First-principles data

Q: What does r²SCAN give for a Si DB with three O nearest neighbours near the Si(001)/SiO2 interface (model #4) (3.3 Å into the amorphous SiO2 from interface 1, total charge 0, reaction: Si• + HF → Si-F + H) (remark: one path at one site in one model; the released atom ends up bonded, not free; not checked against measurements)?
A: The transition-state energy relative to the isolated neutral dangling bond and gas-phase HF is 0.50 eV.